When K2(SH)I (P2_1/m, No. 11) is calculated with r2SCAN+rVV10, the bulk modulus is 15 GPa.

When Cu2HfGa (P6_3/mmc, No. 194) is calculated with r2SCAN+rVV10, the bulk modulus is 153 GPa.

When NiSnP (P21/c) is calculated with r2SCAN, the bulk modulus is 114 GPa.

When Lu16Cu15CoO48 (P-1, No. 2) is calculated with r2SCAN+U, the bulk modulus is 153 GPa.

When Sc3Ni2 (P4/mbm, No. 127) is calculated with r2SCAN, the bulk modulus is 96 GPa.

We ran r2SCAN on Al2IrO6 (P4_2/mnm, No. 136) and found that its bulk modulus is 244 GPa.

We ran r2SCAN+rVV10 on ordered CdTe0.25S0.75 (P-43m, No. 215) and found that its bulk modulus is 57 GPa.

When Mg2HfZr2 (I4/mmm, No. 139) is calculated with r2SCAN, the bulk modulus is 69 GPa.

When SrZnB2O5 (C2, No. 5) is calculated with r2SCAN, the bulk modulus is 68 GPa.

We ran r2SCAN on NiBe3Cd4Sn8P16 (I-4, No. 82) and found that its bulk modulus is 71 GPa.

We ran r2SCAN+rVV10 on HgC3N2H6Cl2 (Fddd) and found that its bulk modulus is 17 GPa.

We ran r2SCAN on TlSn2Te3 (Immm, No. 71) and found that its bulk modulus is 38 GPa.

When Ca2CrO4 (Pnma, No. 62) is calculated with r2SCAN+U, the bulk modulus is 92 GPa.

When TiTaTe4 (P-3m1) is calculated with r2SCAN+rVV10, the bulk modulus is 33 GPa.

We ran r2SCAN+D4 on Sb16Te3 (R-3m, No. 166) and found that its bulk modulus is 37 GPa.

When LaPdHg (P-62m) is calculated with r2SCAN, the bulk modulus is 82 GPa.

When La3AlO6 (R-3) is calculated with r2SCAN, the bulk modulus is 133 GPa.

When SmCrGeO5 (Pbam) is calculated with r2SCAN+U, the bulk modulus is 188 GPa.

We ran r2SCAN on Bi2CuO4 (P4/ncc) and found that its bulk modulus is 61 GPa.

We ran r2SCAN on Ba2CuZr3F20 (P1, No. 1) and found that its bulk modulus is 41 GPa.

We ran r2SCAN on ordered In0.875Al0.125Sb (F-43m, No. 216) and found that its bulk modulus is 45 GPa.

We ran r2SCAN+rVV10 on Bi2O2(SO4) (Pnma, No. 62) and found that its bulk modulus is 113 GPa.

When SrTiN2 (P4/nmm, No. 129) is calculated with r2SCAN, the bulk modulus is 131 GPa.

When MgZr2Ag (P4mm, No. 99) is calculated with r2SCAN, the bulk modulus is 78 GPa.

When GeSb4Se4 (P-3m1, No. 164) is calculated with r2SCAN+rVV10, the bulk modulus is 35 GPa.

When ErMo6S8 (R-3, No. 148) is calculated with r2SCAN, the bulk modulus is 98 GPa.

When Ni3Pt4Zn (I4/mmm, No. 139) is calculated with r2SCAN, the bulk modulus is 219 GPa.

We ran r2SCAN on Th3Pd2Ge4 (C2/m, No. 12) and found that its bulk modulus is 118 GPa.

When K2B4O5(OH)4·H2O (P-1, No. 2) is calculated with r2SCAN, the bulk modulus is 34 GPa.

We ran r2SCAN+rVV10 on Hf2NbC3 (P-3m1) and found that its bulk modulus is 273 GPa.

When YRe2 (P6_3/mmc, No. 194) is calculated with r2SCAN, the bulk modulus is 214 GPa.

We ran r2SCAN on Ba3Ta2S7 (I4/mmm, No. 139) and found that its bulk modulus is 77 GPa.